Calculated properties

DFT-r2SCAN run on Pt8B2P [C2/m] finished: per-atom electron population of the occupied Pt(5d) states = 8.9, Pt 5d-band center vs. EF (occupied states) = -3.61 eV, per-atom electron population of the occupied B(2p) states = 2.5, B 2p-band center vs. EF (occupied states) = -5.60 eV, per-atom electron population of the occupied P(3p) states = 3.4, P 3p-band center vs. EF (occupied states) = -6.10 eV
DFT-r2SCAN run on Rh5Zn2Sn [I4/mmm] finished: per-atom electron population of the occupied Sn(5p) states = 2.5, Sn 5p-band center vs. EF (occupied states) = -4.21 eV
DFT-r2SCAN run on Y3Au4Al2 [C2/m] finished: per-atom electron population of the occupied Y(4d) states = 2.1, Y 4d-band center vs. EF (occupied states) = -2.62 eV, per-atom electron population of the occupied Au(5d) states = 9.6, Au 5d-band center vs. EF (occupied states) = -5.21 eV, per-atom electron population of the occupied Al(3p) states = 2.6, Al 3p-band center vs. EF (occupied states) = -2.84 eV
r²SCAN+rVV10 run on C21H24O8S2 [P1] finished: per-atom electron population of the occupied C(2p) states = 2.8, occupied C 2p band center relative to the valence band maximum = -4.34 eV, per-atom electron population of the occupied H(1s) states = 0.7, occupied H 1s band center relative to the valence band maximum = -4.96 eV, per-atom electron population of the occupied O(2p) states = 4.6, occupied O 2p band center relative to the valence band maximum = -3.36 eV
r²SCAN+rVV10 run on BaAu4Bi2 [I4/mmm] finished: per-atom electron population of the occupied Bi(6p) states = 3.4, Bi 6p-band center vs. EF (occupied states) = -3.57 eV
DFT-r2SCAN run on La8Ag2Ga [C2/m] finished: per-atom electron population of the occupied La(5d) states = 2.3, La 5d-band center vs. EF (occupied states) = -1.13 eV, per-atom electron population of the occupied La(4f) states = 0.1, La 4f-band center vs. EF (occupied states) = -0.80 eV, per-atom electron population of the occupied Ag(4d) states = 9.7, Ag 4d-band center vs. EF (occupied states) = -5.15 eV
DFT-r2SCAN run on NaLiTcF6 [P-31c] finished: per-atom electron population of the occupied Tc(4d) states = 4.5, occupied Tc 4d band center relative to the valence band maximum = -3.25 eV, per-atom electron population of the occupied F(2p) states = 5.6, occupied F 2p band center relative to the valence band maximum = -4.04 eV
r²SCAN+rVV10 run on BiAuF8 [P21/m] finished: per-atom electron population of the occupied F(2p) states = 5.5, occupied F 2p band center relative to the valence band maximum = -2.57 eV
DFT-r2SCAN run on LaGd2Mg3Ir2Pt [Amm2] finished: per-atom electron population of the occupied Gd(4f) states = 7.1, Gd 4f-band center vs. EF (occupied states) = -5.26 eV, per-atom electron population of the occupied Ir(5d) states = 8.3, Ir 5d-band center vs. EF (occupied states) = -2.41 eV, per-atom electron population of the occupied Pt(5d) states = 9.3, Pt 5d-band center vs. EF (occupied states) = -3.53 eV
r²SCAN+rVV10 run on C13H13N3OS [P21] finished: per-atom electron population of the occupied C(2p) states = 2.7, occupied C 2p band center relative to the valence band maximum = -5.28 eV, per-atom electron population of the occupied H(1s) states = 0.6, occupied H 1s band center relative to the valence band maximum = -6.37 eV, per-atom electron population of the occupied O(2p) states = 4.6, occupied O 2p band center relative to the valence band maximum = -5.39 eV
DFT-r2SCAN run on Eu3Ga8 [Immm] finished: per-atom electron population of the occupied Eu(5d) states = 1.6, Eu 5d-band center vs. EF (occupied states) = -2.82 eV, per-atom electron population of the occupied Eu(4f) states = 6.8, Eu 4f-band center vs. EF (occupied states) = -0.31 eV, per-atom electron population of the occupied Ga(4s) states = 1.0, Ga 4s-band center vs. EF (occupied states) = -6.69 eV
DFT-r2SCAN run on La2Rh4Sb3 [Cmce] finished: per-atom electron population of the occupied La(5d) states = 2.2, La 5d-band center vs. EF (occupied states) = -2.86 eV, per-atom electron population of the occupied La(4f) states = 0.2, La 4f-band center vs. EF (occupied states) = -2.01 eV, per-atom electron population of the occupied Rh(4d) states = 8.5, Rh 4d-band center vs. EF (occupied states) = -2.57 eV
DFT-r2SCAN run on Mg3Pd2Au2 [C2/m] finished: per-atom electron population of the occupied Pd(4d) states = 9.6, Pd 4d-band center vs. EF (occupied states) = -2.63 eV, per-atom electron population of the occupied Au(5d) states = 9.8, Au 5d-band center vs. EF (occupied states) = -5.03 eV
DFT-r2SCAN run on Fe3Pd4Cu [I4/mmm] finished: per-atom electron population of the occupied Fe(3d) states = 6.5, Fe 3d-band center vs. EF (occupied states) = -3.51 eV, per-atom electron population of the occupied Pd(4d) states = 9.3, Pd 4d-band center vs. EF (occupied states) = -3.48 eV, per-atom electron population of the occupied Cu(3d) states = 9.8, Cu 3d-band center vs. EF (occupied states) = -2.61 eV
r²SCAN+rVV10 run on AsS [P212121] finished: per-atom electron population of the occupied As(4s) states = 1.8, occupied As 4s band center relative to the valence band maximum = -9.84 eV, per-atom electron population of the occupied As(4p) states = 2.8, per-atom electron population of the occupied S(3p) states = 4.4, occupied S 3p band center relative to the valence band maximum = -2.61 eV
DFT-r2SCAN run on Ta2WGe6 [C222] finished: per-atom electron population of the occupied Ta(5d) states = 4.3, Ta 5d-band center vs. EF (occupied states) = -3.09 eV, per-atom electron population of the occupied W(5d) states = 5.2, W 5d-band center vs. EF (occupied states) = -3.07 eV, per-atom electron population of the occupied Ge(4s) states = 1.3, Ge 4s-band center vs. EF (occupied states) = -9.33 eV